{"formula": "ZrWAg", "sg": "P4/nmm", "xc": "HSE06", "remark": "without LO-TO splitting", "ω_max(Γ) [cm⁻¹]": 215}